Simulation summary

Within r²SCAN, Mn2TiSn (Fm-3m) is found to have an ε2 at 3 eV excluding the intraband (Drude) term of 11 and an ε2 at 5 eV excluding the intraband (Drude) term of 9.2.

YbCu4Ag (F-43m) was studied in r²SCAN, where its ε2 at 0.5 eV excluding the intraband (Drude) term equals 121, its ε2 at 0.75 eV excluding the intraband (Drude) term equals 46, its ε2 at 1 eV excluding the intraband (Drude) term equals 29, its ε2 at 1.25 eV excluding the intraband (Drude) term equals 34, its ε2 at 1.5 eV excluding the intraband (Drude) term equals 19 and its ε2 at 2 eV excluding the intraband (Drude) term equals 13.

Ca2NiRhGe4 (Amm2) was studied in r²SCAN, where its ε2 at 0.5 eV excluding the intraband (Drude) term equals 54, its ε2 at 0.75 eV excluding the intraband (Drude) term equals 26, its ε2 at 1 eV excluding the intraband (Drude) term equals 22, its ε2 at 1.25 eV excluding the intraband (Drude) term equals 20, its ε2 at 1.5 eV excluding the intraband (Drude) term equals 15 and its ε2 at 2 eV excluding the intraband (Drude) term equals 11.

Within r2SCAN+rVV10, Ca2CuSb2 (Cmc21) is found to have an ε2 at 3 eV excluding the intraband (Drude) term of 12 and an ε2 at 5 eV excluding the intraband (Drude) term of 7.0.

Within r2SCAN+rVV10, Ni2RhSe6 (C2/m) is found to have an ε2 at 3 eV excluding the intraband (Drude) term of 12 and an ε2 at 5 eV excluding the intraband (Drude) term of 4.4.

Within r²SCAN, MgCu4Bi (F-43m) is found to have an ε2 at 3 eV excluding the intraband (Drude) term of 16 and an ε2 at 5 eV excluding the intraband (Drude) term of 6.5.

Within r²SCAN, Zn2InGa (Cmcm) is found to have an ε2 at 3 eV excluding the intraband (Drude) term of 7.6 and an ε2 at 5 eV excluding the intraband (Drude) term of 1.4.

Within r²SCAN, UOs2Si2 (I4/mmm) is found to have an ε2 at 0.5 eV excluding the intraband (Drude) term of 44, an ε2 at 0.75 eV excluding the intraband (Drude) term of 30, an ε2 at 1 eV excluding the intraband (Drude) term of 36, an ε2 at 1.25 eV excluding the intraband (Drude) term of 25, an ε2 at 1.5 eV excluding the intraband (Drude) term of 17 and an ε2 at 2 eV excluding the intraband (Drude) term of 17.

Within r²SCAN, Mg14NiZn (Amm2) is found to have an ε2 at 3 eV excluding the intraband (Drude) term of 3.8 and an ε2 at 5 eV excluding the intraband (Drude) term of 0.87.

Pd7CuP2 (I4/mmm) was studied in r²SCAN, where its ε2 at 3 eV excluding the intraband (Drude) term equals 12 and its ε2 at 5 eV excluding the intraband (Drude) term equals 5.8.

Fe5Co3 (Im-3m) was studied in r²SCAN, where its ε2 at 3 eV excluding the intraband (Drude) term equals 18 and its ε2 at 5 eV excluding the intraband (Drude) term equals 5.4.

Within r²SCAN, MgAlGe (Pnma) is found to have an ε2 at 3 eV excluding the intraband (Drude) term of 30 and an ε2 at 5 eV excluding the intraband (Drude) term of 4.9.

Within r2SCAN+U, Magnéli phase V5O9 is found to have an ε2 at 0.5 eV excluding the intraband (Drude) term of 12, an ε2 at 0.75 eV excluding the intraband (Drude) term of 12, an ε2 at 1 eV excluding the intraband (Drude) term of 12, an ε2 at 1.25 eV excluding the intraband (Drude) term of 8.1, an ε2 at 1.5 eV excluding the intraband (Drude) term of 6.6 and an ε2 at 2 eV excluding the intraband (Drude) term of 3.8.

Within r2SCAN+rVV10, La4AsTe3 (Cmmm) is found to have an ε2 at 0.5 eV excluding the intraband (Drude) term of 48, an ε2 at 0.75 eV excluding the intraband (Drude) term of 15, an ε2 at 1 eV excluding the intraband (Drude) term of 5.1, an ε2 at 1.25 eV excluding the intraband (Drude) term of 2.6, an ε2 at 1.5 eV excluding the intraband (Drude) term of 2.1 and an ε2 at 2 eV excluding the intraband (Drude) term of 2.3.

Within r²SCAN, Ta2Pd4Pt (C2/m) is found to have an ε2 at 0.5 eV excluding the intraband (Drude) term of 28, an ε2 at 0.75 eV excluding the intraband (Drude) term of 27, an ε2 at 1 eV excluding the intraband (Drude) term of 23, an ε2 at 1.25 eV excluding the intraband (Drude) term of 24, an ε2 at 1.5 eV excluding the intraband (Drude) term of 24 and an ε2 at 2 eV excluding the intraband (Drude) term of 24.

Within r²SCAN, ScPdAuGa (F-43m) is found to have an ε2 at 3 eV excluding the intraband (Drude) term of 8.5 and an ε2 at 5 eV excluding the intraband (Drude) term of 9.9.